Calculated properties

crystal; space group; system; theory; result
C26H8F4N4S2; P21/c; at 1 GPa; HSE06+D3; calculated bandgap 0.78 eV
orthorhombic ZrTaV6; No. 38; -; DFT-r2SCAN; "ρ_calc 7.949 g/cm³; mean NN distance 2.583 Å; lattice parameter a 4.318 Å; lattice constant b 6.300 Å; length of lattice vector c 8.874 Å; first-shell ⟨d⟩ at the V site 2.830 Å"
orthorhombic Ru3Co2Rh3; No. 25; at 2.5 GPa; DFT-PBEsol; "lattice parameter a 2.651 Å; lattice constant b 4.170 Å; length of lattice vector c 9.108 Å; ρ_calc 12.03 g/cm³; mean NN distance 2.571 Å; minimum first-shell distance around Ru 2.549 Å"
rhombohedral MgCdZn2S4; No. 160; -0.75% biaxial strain in the (0001) plane; DFT-r2SCAN; "lattice parameter a 3.908 Å; length of lattice vector c 39.07 Å; ρ_calc 3.816 g/cm³; mean NN distance 2.369 Å; minimum first-shell distance around Zn 2.322 Å; longest Zn bond length in the first coordination shell 2.375 Å"
orthorhombic Al2In2NPAs2; No. 25; -; DFT-PBEsol; V/N 20.9 A^3/atom
Ti2MoRh; Fm-3m; -; PET-OMat-S (machine-learned potential); V/N 15.2 A^3/atom
orthorhombic YLu2TaO7; No. 63; +2.25% biaxial strain in the (001) plane; SevenNet-0 (machine-learned potential); V/N 13.3 A^3/atom
trigonal Zn3Hg3Se5Te; No. 156; -; DFT (LDA); formation energy per atom -0.30 eV/atom